We ran r2SCAN+rVV10 on the reaction CH3Cl(g) → CH3* + Cl* (dissociative adsorption; CH3 goes to the C atom and Cl to the Si atom) at two bonded surface atoms (bare Si and bare C) on otherwise H-covered 4H-SiC(11-20) (1.07 nm² cell) and found that its length of the new C-C bond in the product is 1.57 Å and its d_Cl–Si (newly formed bond, final state) is 2.11 Å.